Simulation summary

CaAgAs (space group P21/m) | HSE | calculated minimum direct band gap: 0.10 eV | calculated E$_{gap}$ with SO coupling: 0.09 eV | calculated min. direct gap (incl. SOC): 0.09 eV
CuGdO$_2$ (space group P6$_3$/mmc) | HSE | calculated minimum direct band gap: 4.03 eV